* Ge in Si(001) at −3% strain under Sb at Δμ = −0.32 eV: LDA γ 0.831 J/m^2, clearing chemical potential -0.830 eV, distance to the nearest boundary in the phase diagram 0.51 eV, segregation energy E_seg -0.0532 eV